formula, space group, system, method, remark, formation energy [eV]
Ta2Si, Fm-3m, "V_Si (q = 0), 24-atom cell, Si-rich", PW91, doubtful: it includes the strain energy of another functional's geometry, 2.33
AlInAs2, Ima2, "Al_As (q = 0) (next to 1 Al and 3 In), 32-atom cell, from the pure elements", MACE-MPA-0 (machine-learned potential), -, 1.93
Pt4Os, R-3m, "V_Os (q = 0), 35-atom cell, Pt-rich", DFT (r2SCAN), -, 1.06
Hf4C3N, Pm-3m, "V_N (q = 0), 32-atom cell, from the pure elements", SevenNet-l3i5 (machine-learned potential), -, 3.98